| formula | system | method | remark | parent-phase energy above bulk wurtzite (P63mc) [meV per cation] |
|---|---|---|---|---|
| unsupported (100) nanosheet of 8 cation layers taken from cubic rock-salt AlN (Fm-3m) | 2×2 slab model with a 32 Å² cross section, 2 HF added to each of its two faces | PBEsol on r²SCAN+rVV10 geometries | not checked against measurements | 207.2 |